First-principles data

HSE06 predicts that Rh3Bi (Pm-3m) has a theoretical E_gap with SO coupling of 0.00 eV.
r2SCAN gives Pt9AgIn2 (P4/mmm) a theoretical E_gap with SO coupling of 0.00 eV.
r2SCAN predicts that MgCu5Au7 (Imm2) has a theoretical E_gap with SO coupling of 0.00 eV.
r2SCAN predicts that Ca3In2Sn (Cmmm) has a theoretical E_gap with SO coupling of 0.00 eV.
r2SCAN gives Ta6IrSb (Pm-3) a theoretical E_gap with SO coupling of 0.00 eV.
r2SCAN gives Nb9Te8 (P1) a theoretical E_gap with SO coupling of 0.00 eV.
HSE06 gives LaMg2Sb2 (Cmcm) a theoretical E_gap with SO coupling of 0.00 eV.
r2SCAN gives Y3Au4Al2 (Amm2) a theoretical E_gap with SO coupling of 0.00 eV.